Mg3Sn3S4Se2 in #10 (1/1 superlattice) was studied in LDA, where its density of states within about 0.4 eV of the Fermi level equals 0.079 states/eV per atom.